Relaxed structures from a DFT study of atomic H adsorbed on Mo(321) precovered with 2.4 (Cp) per nm²

They can include metastable forms and reference structures, such as a clean host or a free molecule. Learned potentials proposed many of the starting structures, and made any amorphous part.

A slab (C20H21Mo99), relaxed in rev-vdW-DF2 with the first 45 atoms held:
140
Lattice="13.6343 0 0 -5.9991 12.2436 0 0 0 25" pbc="T T F"
Mo 0 0 6
Mo 2.363 1.36 6
Mo 4.727 2.721 6
Mo 7.09 4.081 6
Mo 9.453 5.442 6
Mo -1.818 6.802 6
Mo 0.545 8.162 6
Mo 2.909 9.523 6
Mo 5.272 10.883 6
Mo 9.271 0.291 6.841
Mo 11.635 1.652 6.841
Mo 0.364 3.012 6.841
Mo 2.727 4.373 6.841
Mo 5.09 5.733 6.841
Mo 7.453 7.093 6.841
Mo -3.818 8.454 6.841
Mo -1.454 9.814 6.841
Mo 0.909 11.175 6.841
Mo 4.908 0.583 7.683
Mo 7.272 1.943 7.683
Mo 9.635 3.304 7.683
Mo -1.636 4.664 7.683
Mo 0.727 6.025 7.683
Mo 3.09 7.385 7.683
Mo 5.454 8.745 7.683
Mo 7.817 10.106 7.683
Mo -3.454 11.466 7.683
Mo 0.545 0.875 8.525
Mo 2.909 2.235 8.525
Mo 5.272 3.595 8.525
Mo 7.635 4.956 8.525
Mo 9.998 6.316 8.525
Mo -1.272 7.677 8.525
Mo 1.091 9.037 8.525
Mo 3.454 10.397 8.525
Mo 5.817 11.758 8.525
Mo 9.817 1.166 9.366
Mo 12.18 2.526 9.366
Mo 0.909 3.887 9.366
Mo 3.272 5.247 9.366
Mo 5.636 6.608 9.366
Mo 7.999 7.968 9.366
Mo -3.272 9.328 9.366
Mo -0.909 10.689 9.366
Mo 1.454 12.049 9.366
Mo 3.087 0.122 10.217
Mo 5.462 1.474 10.223
Mo 7.817 2.83 10.223
Mo 10.184 4.198 10.216
Mo -1.09 5.564 10.222
Mo 1.273 6.919 10.229
Mo 3.633 8.274 10.227
Mo 5.995 9.635 10.218
Mo -5.276 11.006 10.203
Mo 8.21 5.845 11.032
Mo 4.014 11.294 11.032
Mo 12.387 0.411 11.064
Mo 1.108 1.78 11.078
Mo 3.484 3.143 11.064
Mo 5.848 4.501 11.062
Mo -3.064 7.217 11.072
Mo -0.721 8.586 11.092
Mo 1.665 9.944 11.077
Mo 7.988 0.68 11.918
Mo 10.363 2.045 11.864
Mo -0.913 3.42 11.89
Mo 1.46 4.788 11.881
Mo 3.801 6.14 11.926
Mo 6.201 7.479 11.86
Mo 8.544 8.853 11.864
Mo -2.751 10.224 11.863
Mo -0.376 11.584 11.888
Mo 6.572 10.484 12.73
Mo 3.683 0.975 12.754
Mo 6.041 2.329 12.771
Mo 8.388 3.708 12.762
Mo 10.741 5.05 12.752
Mo -0.516 6.412 12.787
Mo 1.81 7.76 12.781
Mo 4.243 9.128 12.767
Mo -4.73 11.872 12.786
Mo 1.63 2.653 13.445
Mo 3.984 3.965 13.448
Mo 6.324 5.345 13.452
Mo 8.705 6.741 13.522
Mo -0.244 9.486 13.478
Mo 2.171 10.777 13.456
Mo 4.545 12.166 13.518
Mo 12.874 1.236 13.572
Mo -2.596 8.055 13.57
Mo -0.34 4.271 14.215
Mo 4.438 6.996 14.24
Mo -2.194 11.099 14.202
Mo 8.604 1.49 14.297
Mo 10.919 2.939 14.274
Mo 6.765 8.275 14.317
H 1.484 9.077 14.256
Mo -4.555 9.748 14.291
Mo 6.134 0.196 14.489
Mo 1.99 5.554 14.472
C 11.755 0.277 15.565
C 9.852 7.084 15.599
C 10.273 0.35 15.793
C 8.368 7.154 15.803
H 6.291 11.608 15.837
C 12.313 1.595 15.919
H 10.386 6.17 15.867
H 4.387 2.173 15.975
C -3.234 8.401 15.958
C 5.083 1.373 16.21
H -0.284 1.724 16.24
C 9.989 1.759 16.224
H 1.154 7.868 16.218
C 8.069 8.557 16.234
H 7.881 6.311 16.304
C 2.986 6.553 16.295
C 1.582 6.877 16.33
H -2.197 8.545 16.273
H 3.824 11.749 16.325
C -1.266 12.222 16.326
C 11.256 2.451 16.411
H 3.812 7.293 16.401
C -4.298 9.255 16.432
H -2.302 11.85 16.439
C 6.478 1.5 16.46
H 7.015 2.448 16.495
C 3.114 5.135 16.53
C 0.859 5.664 16.543
H 4.052 4.595 16.635
C 1.808 4.598 16.672
H -0.22 5.589 16.695
C -0.069 11.509 16.686
C 6.996 0.195 16.757
H 9.156 2.019 16.884
H 1.574 3.552 16.863
H 7.21 8.799 16.875
H 0.004 10.441 16.877
H 11.401 3.297 17.084
H -4.164 10.114 17.09
H 2.013 12.198 17.055

A slab (C20H21Mo99), relaxed in rev-vdW-DF2 with the first 45 atoms held:
140
Lattice="13.6343 0 0 -5.9991 12.2436 0 0 0 25" pbc="T T F"
Mo 0 0 6
Mo 2.363 1.36 6
Mo 4.727 2.721 6
Mo 7.09 4.081 6
Mo 9.453 5.442 6
Mo -1.818 6.802 6
Mo 0.545 8.162 6
Mo 2.909 9.523 6
Mo 5.272 10.883 6
Mo 9.271 0.291 6.841
Mo 11.635 1.652 6.841
Mo 0.364 3.012 6.841
Mo 2.727 4.373 6.841
Mo 5.09 5.733 6.841
Mo 7.453 7.093 6.841
Mo -3.818 8.454 6.841
Mo -1.454 9.814 6.841
Mo 0.909 11.175 6.841
Mo 4.908 0.583 7.683
Mo 7.272 1.943 7.683
Mo 9.635 3.304 7.683
Mo -1.636 4.664 7.683
Mo 0.727 6.025 7.683
Mo 3.09 7.385 7.683
Mo 5.454 8.745 7.683
Mo 7.817 10.106 7.683
Mo -3.454 11.466 7.683
Mo 0.545 0.875 8.525
Mo 2.909 2.235 8.525
Mo 5.272 3.595 8.525
Mo 7.635 4.956 8.525
Mo 9.998 6.316 8.525
Mo -1.272 7.677 8.525
Mo 1.091 9.037 8.525
Mo 3.454 10.397 8.525
Mo 5.817 11.758 8.525
Mo 9.817 1.166 9.366
Mo 12.18 2.526 9.366
Mo 0.909 3.887 9.366
Mo 3.272 5.247 9.366
Mo 5.636 6.608 9.366
Mo 7.999 7.968 9.366
Mo -3.272 9.328 9.366
Mo -0.909 10.689 9.366
Mo 1.454 12.049 9.366
Mo 3.099 0.118 10.228
Mo 5.455 1.471 10.226
Mo 7.814 2.837 10.217
Mo 10.175 4.201 10.218
Mo -1.094 5.559 10.224
Mo 1.276 6.914 10.224
Mo 3.633 8.275 10.224
Mo 5.999 9.645 10.205
Mo -5.276 11.005 10.22
Mo 5.845 4.488 11.036
Mo 1.651 9.933 11.033
Mo 12.379 0.42 11.081
Mo 1.119 1.78 11.064
Mo 3.483 3.145 11.063
Mo 8.205 5.855 11.068
Mo -3.085 7.223 11.081
Mo -0.696 8.578 11.073
Mo 4.024 11.293 11.065
Mo 8 0.686 11.867
Mo 10.349 2.054 11.881
Mo -0.912 3.424 11.875
Mo 1.421 4.769 11.903
Mo 3.829 6.125 11.889
Mo 6.183 7.494 11.86
Mo 8.527 8.864 11.868
Mo -2.733 10.221 11.882
Mo -0.373 11.56 11.925
Mo 8.378 3.688 12.748
Mo 4.207 9.124 12.727
Mo 3.668 0.973 12.765
Mo 6.019 2.346 12.766
Mo 10.759 5.054 12.778
Mo -0.551 6.418 12.758
Mo 1.851 7.764 12.779
Mo 6.538 10.507 12.794
Mo -4.68 11.855 12.758
Mo 12.896 1.302 13.445
Mo 1.611 2.622 13.439
Mo 3.962 3.986 13.436
Mo -0.227 9.404 13.448
Mo 6.345 5.38 13.532
Mo -2.57 8.112 13.457
Mo 2.179 10.806 13.516
Mo 8.673 6.696 13.562
Mo 4.51 12.124 13.57
Mo 10.93 2.919 14.208
Mo -4.536 9.736 14.193
Mo 6.239 0.145 14.299
Mo 8.552 1.576 14.282
Mo 1.991 5.663 14.282
Mo 4.398 6.916 14.332
Mo 6.718 8.382 14.294
Mo -0.387 4.244 14.465
Mo -2.229 11.073 14.492
C 7.514 5.732 15.597
H 3.185 6.275 15.623
C 3.4 11.148 15.561
C 6.036 5.825 15.823
H 3.942 10.236 15.82
C 1.921 11.211 15.793
C 9.951 0.224 15.919
H 8.04 4.812 15.861
C 8.089 7.044 15.937
H 2.087 0.858 15.978
H -1.675 6.38 16.138
C 2.761 0.037 16.208
C 7.628 0.37 16.232
H 10.988 0.359 16.236
C 5.766 7.239 16.243
H 9.131 7.174 16.24
H 5.549 4.996 16.344
C -1.092 5.475 16.284
H 1.471 10.358 16.311
C -3.626 10.899 16.341
C 4.161 0.127 16.447
C 8.89 1.07 16.416
C -1.615 4.148 16.446
C 0.338 5.396 16.37
H 1.012 6.261 16.445
C 7.044 7.918 16.424
H -4.669 10.555 16.445
H 4.72 1.063 16.483
H 10.959 3.901 16.588
C 0.693 4.024 16.614
C -0.502 3.263 16.656
C -2.448 10.155 16.699
H -0.565 2.191 16.828
H 1.701 3.647 16.774
C -1.355 11.054 16.753
H 6.799 0.621 16.9
H 4.918 7.504 16.883
H -2.404 9.089 16.904
H -0.344 10.786 17.044
H 9.03 1.917 17.09
H 7.2 8.769 17.088

A slab (C20H21Mo99), relaxed in rev-vdW-DF2 with the first 45 atoms held:
140
Lattice="13.6343 0 0 -5.9991 12.2436 0 0 0 25" pbc="T T F"
Mo 0 0 6
Mo 2.363 1.36 6
Mo 4.727 2.721 6
Mo 7.09 4.081 6
Mo 9.453 5.442 6
Mo -1.818 6.802 6
Mo 0.545 8.162 6
Mo 2.909 9.523 6
Mo 5.272 10.883 6
Mo 9.271 0.291 6.841
Mo 11.635 1.652 6.841
Mo 0.364 3.012 6.841
Mo 2.727 4.373 6.841
Mo 5.09 5.733 6.841
Mo 7.453 7.093 6.841
Mo -3.818 8.454 6.841
Mo -1.454 9.814 6.841
Mo 0.909 11.175 6.841
Mo 4.908 0.583 7.683
Mo 7.272 1.943 7.683
Mo 9.635 3.304 7.683
Mo -1.636 4.664 7.683
Mo 0.727 6.025 7.683
Mo 3.09 7.385 7.683
Mo 5.454 8.745 7.683
Mo 7.817 10.106 7.683
Mo -3.454 11.466 7.683
Mo 0.545 0.875 8.525
Mo 2.909 2.235 8.525
Mo 5.272 3.595 8.525
Mo 7.635 4.956 8.525
Mo 9.998 6.316 8.525
Mo -1.272 7.677 8.525
Mo 1.091 9.037 8.525
Mo 3.454 10.397 8.525
Mo 5.817 11.758 8.525
Mo 9.817 1.166 9.366
Mo 12.18 2.526 9.366
Mo 0.909 3.887 9.366
Mo 3.272 5.247 9.366
Mo 5.636 6.608 9.366
Mo 7.999 7.968 9.366
Mo -3.272 9.328 9.366
Mo -0.909 10.689 9.366
Mo 1.454 12.049 9.366
Mo 3.087 0.121 10.217
Mo 5.461 1.474 10.224
Mo 7.816 2.83 10.224
Mo 10.184 4.198 10.216
Mo -1.09 5.564 10.222
Mo 1.274 6.919 10.23
Mo 3.633 8.274 10.228
Mo 5.995 9.634 10.218
Mo -5.276 11.006 10.203
Mo 8.21 5.844 11.032
Mo 4.014 11.293 11.032
Mo 12.387 0.411 11.064
Mo 1.108 1.779 11.079
Mo 3.484 3.142 11.064
Mo 5.847 4.5 11.063
Mo -3.064 7.217 11.071
Mo -0.721 8.585 11.092
Mo 1.665 9.944 11.077
Mo 7.987 0.68 11.917
Mo 10.363 2.045 11.863
Mo -0.912 3.42 11.891
Mo 1.46 4.788 11.882
Mo 3.8 6.138 11.925
Mo 6.201 7.479 11.86
Mo 8.544 8.853 11.864
Mo -2.752 10.224 11.861
Mo -0.376 11.584 11.889
Mo 6.572 10.483 12.731
Mo 3.683 0.974 12.755
Mo 6.041 2.329 12.773
Mo 8.388 3.708 12.762
Mo 10.741 5.051 12.751
Mo -0.517 6.412 12.787
Mo 1.812 7.76 12.782
Mo 4.244 9.128 12.767
Mo -4.729 11.871 12.786
Mo 1.631 2.652 13.445
Mo 3.981 3.966 13.45
Mo 6.323 5.345 13.454
Mo 8.704 6.741 13.522
Mo -0.244 9.485 13.478
Mo 2.171 10.778 13.455
Mo 4.545 12.166 13.518
Mo 12.874 1.234 13.572
Mo -2.596 8.055 13.569
Mo -0.341 4.267 14.213
Mo 4.446 6.989 14.241
Mo -2.193 11.098 14.201
Mo 8.604 1.49 14.296
Mo 10.919 2.939 14.273
Mo 6.768 8.274 14.318
H 1.486 9.081 14.251
Mo -4.554 9.747 14.292
Mo 6.136 0.192 14.491
Mo 1.984 5.557 14.473
C 11.753 0.278 15.565
C 9.853 7.081 15.598
C 10.271 0.353 15.793
C 8.37 7.151 15.803
H 6.287 11.609 15.84
C 12.312 1.595 15.92
H 10.388 6.167 15.865
H 4.349 2.124 15.989
C -3.232 8.398 15.958
C 5.065 1.34 16.222
H -0.285 1.722 16.241
C 9.988 1.763 16.221
H 1.367 7.967 16.22
C 8.072 8.555 16.236
H 7.883 6.308 16.303
C 3.052 6.471 16.292
C 1.688 6.937 16.334
H -2.194 8.543 16.27
H 3.822 11.753 16.326
C -1.253 12.182 16.33
C 11.256 2.453 16.41
H 3.951 7.121 16.418
C -4.296 9.252 16.432
C 6.456 1.499 16.469
H 6.975 2.457 16.502
C 3.034 5.046 16.525
C 0.847 5.808 16.547
H -2.279 11.785 16.45
H 3.911 4.414 16.637
C 1.677 4.648 16.671
H -0.237 5.842 16.669
C -0.038 11.494 16.683
C 7.005 0.204 16.757
H 9.153 2.027 16.879
H 1.334 3.636 16.879
H 7.213 8.795 16.878
H 0.059 10.428 16.87
H 11.402 3.301 17.081
H -4.161 10.111 17.091
H 2.026 12.23 17.056

A slab (C20H21Mo99), relaxed in rev-vdW-DF2 with the first 45 atoms held:
140
Lattice="13.6343 0 0 -5.9991 12.2436 0 0 0 25" pbc="T T F"
Mo 0 0 6
Mo 2.363 1.36 6
Mo 4.727 2.721 6
Mo 7.09 4.081 6
Mo 9.453 5.442 6
Mo -1.818 6.802 6
Mo 0.545 8.162 6
Mo 2.909 9.523 6
Mo 5.272 10.883 6
Mo 9.271 0.291 6.841
Mo 11.635 1.652 6.841
Mo 0.364 3.012 6.841
Mo 2.727 4.373 6.841
Mo 5.09 5.733 6.841
Mo 7.453 7.093 6.841
Mo -3.818 8.454 6.841
Mo -1.454 9.814 6.841
Mo 0.909 11.175 6.841
Mo 4.908 0.583 7.683
Mo 7.272 1.943 7.683
Mo 9.635 3.304 7.683
Mo -1.636 4.664 7.683
Mo 0.727 6.025 7.683
Mo 3.09 7.385 7.683
Mo 5.454 8.745 7.683
Mo 7.817 10.106 7.683
Mo -3.454 11.466 7.683
Mo 0.545 0.875 8.525
Mo 2.909 2.235 8.525
Mo 5.272 3.595 8.525
Mo 7.635 4.956 8.525
Mo 9.998 6.316 8.525
Mo -1.272 7.677 8.525
Mo 1.091 9.037 8.525
Mo 3.454 10.397 8.525
Mo 5.817 11.758 8.525
Mo 9.817 1.166 9.366
Mo 12.18 2.526 9.366
Mo 0.909 3.887 9.366
Mo 3.272 5.247 9.366
Mo 5.636 6.608 9.366
Mo 7.999 7.968 9.366
Mo -3.272 9.328 9.366
Mo -0.909 10.689 9.366
Mo 1.454 12.049 9.366
Mo 3.087 0.122 10.217
Mo 5.461 1.474 10.224
Mo 7.816 2.83 10.224
Mo 10.184 4.198 10.216
Mo -1.09 5.564 10.222
Mo 1.273 6.919 10.23
Mo 3.633 8.274 10.228
Mo 5.995 9.635 10.218
Mo -5.276 11.006 10.203
Mo 8.21 5.844 11.032
Mo 4.014 11.294 11.032
Mo 12.387 0.411 11.064
Mo 1.108 1.779 11.079
Mo 3.484 3.143 11.064
Mo 5.847 4.5 11.063
Mo -3.064 7.217 11.071
Mo -0.721 8.586 11.092
Mo 1.665 9.944 11.077
Mo 7.987 0.68 11.918
Mo 10.363 2.046 11.863
Mo -0.913 3.42 11.891
Mo 1.46 4.788 11.882
Mo 3.8 6.139 11.925
Mo 6.201 7.479 11.86
Mo 8.544 8.853 11.864
Mo -2.752 10.224 11.862
Mo -0.376 11.584 11.888
Mo 6.572 10.483 12.731
Mo 3.683 0.975 12.755
Mo 6.04 2.329 12.773
Mo 8.388 3.708 12.763
Mo 10.74 5.051 12.751
Mo -0.517 6.413 12.787
Mo 1.812 7.761 12.781
Mo 4.244 9.128 12.767
Mo -4.73 11.871 12.786
Mo 1.631 2.652 13.445
Mo 3.981 3.966 13.45
Mo 6.323 5.345 13.454
Mo 8.704 6.741 13.522
Mo -0.244 9.486 13.478
Mo 2.171 10.779 13.455
Mo 4.545 12.167 13.518
Mo 12.874 1.234 13.572
Mo -2.596 8.055 13.569
Mo -0.341 4.267 14.213
Mo 4.446 6.989 14.241
Mo -2.194 11.099 14.201
Mo 8.604 1.491 14.296
Mo 10.919 2.939 14.274
Mo 6.768 8.274 14.318
H 1.485 9.082 14.25
Mo -4.554 9.747 14.292
Mo 6.135 0.193 14.49
Mo 1.983 5.559 14.474
C 11.754 0.276 15.564
C 9.854 7.082 15.598
C 10.273 0.351 15.793
C 8.37 7.152 15.803
H 6.289 11.607 15.838
C 12.314 1.593 15.918
H 10.388 6.167 15.865
H 4.372 2.147 15.985
C -3.231 8.399 15.957
C 5.077 1.353 16.218
H -0.283 1.721 16.239
C 9.99 1.76 16.223
H 1.372 7.976 16.216
C 8.072 8.556 16.236
H 7.883 6.309 16.304
C 3.051 6.473 16.293
C 1.69 6.944 16.332
H -2.194 8.543 16.271
H 3.824 11.75 16.325
C -1.259 12.2 16.328
C 11.257 2.451 16.41
H 3.953 7.119 16.418
C -4.295 9.253 16.432
H -2.291 11.817 16.445
C 6.47 1.493 16.468
H 7 2.445 16.504
C 3.027 5.048 16.528
C 0.843 5.819 16.546
H 3.902 4.413 16.643
C 1.668 4.656 16.673
H -0.241 5.858 16.665
C -0.055 11.496 16.684
C 7.001 0.192 16.759
H 9.156 2.022 16.882
H 1.32 3.646 16.883
H 7.213 8.796 16.878
H 0.027 10.428 16.872
H 11.403 3.298 17.082
H -4.16 10.112 17.091
H 2.02 12.204 17.056
